compound  method  remark  result  experiment
1L-Sb₂Te₃ contacted by 1T-TaSe₂  r²SCAN+rVV10 with HSE06 band edges  this method failed a lab check: a barrier's change between two contacts, against spectra  electron barrier 0.417 eV; hole barrier 0.317 eV  -
film of CdS(110) [F4̄3m] on Ge(110) [Fd3̄m]  r²SCAN+rVV10 with HSE06 band edges  -  valence offset (film less substrate) -1.90 eV  the interface of Ge with CdS: valence band offset 1.73 eV (Ge's edge is the higher, no intralayer)
YSn₃ contact to BeTe(110)  r²SCAN  -  interface energy -0.12 J/m²  -
GaN/Sn₀.₈Ga₀.₂O₁.₉ interface  r²SCAN with hybrid band edges  a learned potential made the glass; this method failed a lab check: barrier for electrons  electron barrier -1.122 eV  -
MgAu(110) [Pm3̄m]/Zn₂SnO₄(001) [Imma] [spinel (100)] interface  r²SCAN+rVV10 with HSE06 band edges  this method failed a lab check: a barrier's change between two metals on one substrate  electron barrier 0.02 eV; hole barrier 2.80 eV  -
film of MgCN₂(112̄0) [R3̄m] on AlInN₂(010) [Pmc2₁] [wurtzite (10-10)]  r²SCAN+rVV10  -  work of separation 1.78 J/m²; shortest distance across 2.10 Å; interface dipole -0.85 eV  -
Ag(111) on MgWO4(−111) (wolframite structure)  r²SCAN+rVV10  -  spacing 2.13 Å  -
AgMg(110)/LaGaO₃(120) stack  r²SCAN+rVV10 with HSE06 band edges  -  electron barrier 2.00 eV  -
Zr₃Ta on ZrO₂  r²SCAN with HSE06 band edges  a learned potential made the glass; doubtful  hole barrier 4.196 eV  -
film of ZnGeAs₂(101) [I4̄2d] on CuInSe₂(101) [I4̄2d], coincidence cell 2  r²SCAN+rVV10  this method missed its lab check  valence offset (film less substrate) 0.11 eV; conduction offset (film less substrate) 0.69 eV  -
YGaO₃/Na₀.₅Ag₀.₅SbO₃ heterojunction grown on Na₀.₅Ag₀.₅SbO₃(001)  a dielectric-dependent hybrid+SOC  -  hole barrier from the first layer into the second -0.829 eV; theoretical first layer's gap 6.164 eV; theoretical second layer's gap 1.638 eV  -
film of Ba₂ZrS₄(001) [I4/mmm] on YCuO₂(101̄0) [P6₃/mmc]  r²SCAN+rVV10 with HSE06 band edges  -  valence offset (film less substrate) 0.27 eV; conduction offset (film less substrate) -2.30 eV  -
Pca21 HfO2(100) on Fm-3m ZrN(100)  r²SCAN+rVV10  this method missed its lab check  electronic permittivity of the film along the normal 4.64  -
film of CaSnF₆(011̄2) [R3̄] on La₂Si₂O₇(001) [P2₁/c]  r²SCAN+rVV10 with HSE06 band edges  -  valence offset (film less substrate) -3.54 eV; conduction offset (film less substrate) -2.52 eV  -
film of Zr₅Te₄(110) [I4/m] on AlN(101̄0) [P6₃mc]  r²SCAN+rVV10  -  shortest distance across 2.47 Å; interface dipole -0.13 eV  -
film of InGaSb₂(112) [P4̄m2] [zincblende (110)] on CuInTe₂(110) [I4̄2d], coincidence cell 2  r²SCAN+rVV10  -  work of separation 1.04 J/m²; shortest distance across 2.53 Å; interface dipole -0.09 eV  -